Calculated properties

| crystal | symmetry | case | theory | remark | result |
|---|---|---|---|---|---|
| HfO2/SiO2 on Si0.75Ge0.25(001) strained to Si | - | Si atom (bonded to 1 O at 1.63 Å, 1 C at 1.86 Å and 2 Ge at 2.37 Å; bonded to the added C; 0.4 Å into the Si0.75Ge0.25 from the Si0.75Ge0.25/SiO2 interface at the channel's lower face) at a Si dangling bond (backed by two Ge and one O) with added CH3 (charge 0; 1.1 Å into the amorphous SiO2 from the Si0.75Ge0.25/SiO2 interface at the channel's lower face) in a stack | PBEsol ΔSCF on HSE06 geometries | atoms' shifts narrowly missed their lab check; one small model of the interface; the alloy is an ordered stand-in; the frozen core made Si's shifts 12% too large in test molecules | Si 2p BE shift (reference: mean line position inside defect-free Si0.75Ge0.25) 0.88 eV; Si 2p ΔBE (initial-state part, ref. mean BE inside Si0.75Ge0.25 without the defect) 0.33 eV; screening contribution to the Si 2p core-level shift, referenced to the average inside the Si0.75Ge0.25 without the defect 0.55 eV |
| SiO2 film on the Si(001) substrate in model 2 | - | Si atom (bonded to 1 O at 1.68 Å and 3 Si at 2.36 to 2.38 Å; 1.9 Å from the defect's centre; 2.6 Å into the Si from the interface) at a regular Si-Si bond with added Cl (charge 0; spin moment 1 μB; 1.0 Å into the Si from the interface) in a stack | HSE06 ΔSCF | atoms' shifts narrowly missed their lab check; one small model of the interface; the mean of any spin-split line; the named bond stays whole, and another breaks; the frozen core made Si's shifts 12% too large in test molecules | Si 2p core-level shift relative to the same atom in the defect-free structure 0.07 eV |
| o-Hf0.5Zr0.5O2(100) on a-SiO2 | - | Si atom (bonded to 4 O at 1.58 to 1.69 Å; 2.7 Å from the defect's centre; 1.0 Å into the amorphous SiO2 from the interface) at an O vacancy with added H (charge +1; 0.4 Å into the orthorhombic Hf0.5Zr0.5O2 from the interface) in a stack | PBEsol ΔSCF on HSE06 geometries | atoms' shifts narrowly missed their lab check; one small model of the interface; the alloy is an ordered stand-in; includes a wider rearrangement of the stack; the frozen core made Si's shifts 12% too large in test molecules | Si 2p BE shift (reference: mean peak position inside the amorphous SiO2, defect absent) 0.34 eV; Si 2p binding energy shift due to initial-state effects, relative to the line averaged over the interior of the amorphous SiO2 before the defect is introduced 0.77 eV; final-state contribution to the Si 2p core-level shift relative to the mean line inside defect-free amorphous SiO2 -0.43 eV |
| 4H-SiC | P63mc | B on Si's site next to S on C's site, 4H polytype, charge +1, on the Si site with 4 C at 1.88 to 1.89 Å and the C site with 4 Si at 1.88 to 1.90 Å, atom: Si with 3 C at 1.84 Å and 1 S at 2.18 Å, 2.2 Å from the defect | r²SCAN ΔSCF | such values missed their lab check; the frozen core may make Si's shifts 10 to 20% too large | Si 2p BE shift referenced to the same crystallographic site in the pristine host 0.92 eV; Si 2p XPS chemical shift vs. the mean of all silicon sites in the defect-free crystal 0.90 eV; initial-state Si 2p binding-energy shift with respect to the corresponding site in the pristine crystal 0.93 eV; final-state relaxation contribution to the Si 2p BE shift from the perfect-lattice value at the same site -0.01 eV |
| SiO2 film on (11-20)-oriented 4H-SiC | - | Si atom (bonded to 3 C at 1.90 to 1.96 Å and 1 Si at 2.52 Å; 2.2 Å from the defect's centre; 0.6 Å into the 4H-SiC from the interface) at an O vacancy with added H (charge -1; 0.8 Å into the amorphous SiO2 from the interface) in a stack | PBEsol ΔSCF on HSE06 geometries | atoms' shifts narrowly missed their lab check; one small model of the interface; its carriers may lie in a trap of the stack's own; the passivant doesn't stay bonded at the defect; the frozen core made Si's shifts 12% too large in test molecules | Si 2p core-level shift (CLS) referenced to the average binding energy inside the 4H-SiC with the defect absent -0.51 eV; initial-state term of the Si 2p XPS chemical shift, measured from the mean peak position within the 4H-SiC of the defect-free model -0.44 eV; final-state (FS) part of the silicon 2p photoemission line shift from the interior average of the 4H-SiC in the absence of the defect -0.07 eV |
| layer of (001)-oriented m-HfO2 with an amorphous SiO2 underlayer | - | Si atom (bonded to 3 O at 1.60 to 1.66 Å and 1 Si at 2.38 Å; 1.4 Å from the defect's centre; 1.4 Å into the amorphous SiO2 from the interface) at an O vacancy (charge 0; 1.9 Å into the amorphous SiO2 from the interface) in a stack | HSE06 ΔSCF | atoms' shifts narrowly missed their lab check; one small model of the interface; the frozen core made Si's shifts 12% too large in test molecules | Si 2p core-level shift relative to the same atom in the defect-free structure -0.53 eV |
| HfSiO4 on Si(001) | - | Si atom (bonded to 3 O at 1.62 to 1.65 Å and 1 Si at 2.39 Å; 1.2 Å from the defect's centre; 6.1 Å into the amorphous HfSiO4 from the interface) at an O vacancy (charge 0; 5.7 Å into the amorphous HfSiO4 from the interface) in a stack | HSE06 ΔSCF | atoms' shifts narrowly missed their lab check; one small model of the interface; the frozen core made Si's shifts 12% too large in test molecules | Si 2p core-level shift relative to the same atom in the defect-free structure -0.57 eV |
| film of SiO2 on (001) Si0.75Ge0.25 fully strained to Si | - | Si atom (bonded to 3 Si at 2.35 to 2.41 Å and 1 Ge at 2.58 Å; 3.6 Å from the defect's centre; 7.7 Å into the Si0.75Ge0.25 from the interface) at a Ge vacancy (charge 0; 7.7 Å into the Si0.75Ge0.25 from the interface) in a stack | r²SCAN ΔSCF on HSE06 geometries | atoms' shifts narrowly missed their lab check; one small model of the interface; the alloy is an ordered stand-in; the frozen core made Si's shifts 12% too large in test molecules | Si 2p BE shift (reference: mean line position inside defect-free Si0.75Ge0.25) 0.04 eV |
| (001)Si/Si4O5N2 structure | - | Si atom (bonded to 1 H at 1.47 Å, 1 N at 1.71 Å and 2 Si at 2.33 to 2.35 Å; bonded to the added H; 1.2 Å into the Si from the interface) at interstitial H (charge -1; 0.1 Å into the amorphous Si4O5N2 from the interface) in a stack | HSE06 ΔSCF | atoms' shifts narrowly missed their lab check; one small model of the interface; the frozen core made Si's shifts 12% too large in test molecules | Si 2p core-level shift relative to the mean binding energy inside defect-free Si 0.04 eV |
| SiO2 film on Si3N4 | - | added Si atom (bonded to 4 N at 1.71 to 1.80 Å; 6.8 Å into the amorphous Si3N4 from the interface) at interstitial Si (charge +2; 6.8 Å into the amorphous Si3N4 from the interface) in a stack | HSE06 ΔSCF | atoms' shifts narrowly missed their lab check; one small model of the interface; includes a wider rearrangement of the stack; a bond of the stack has broken; the frozen core made Si's shifts 12% too large in test molecules; not converged with the cell's size | Si 2p BE shift (reference: mean peak position inside the amorphous Si3N4, defect absent) 1.06 eV |
| diamond cubic Si | Fd-3m | Au on Si's site next to Te on Si's site, charge -1, atom: Si with 3 Si at 2.32 to 2.33 Å and 1 Au at 2.34 Å, 2.3 Å from the defect | HSE06 ΔSCF on r²SCAN geometries | such values missed their lab check; one k-point can split like atoms by about 0.3 eV; the frozen core may make Si's shifts 10 to 20% too large | ΔBE(Si 2p) vs. defect-free bulk -1.09 eV |